Calculations on Sc10BC (space group C2/m) with DFT-r2SCAN (remark: doubtful: it includes the strain energy of another functional's geometry) yield an E_mix (ref. Sc5C and Sc5B, both R-3m) of 4.047 meV per atom.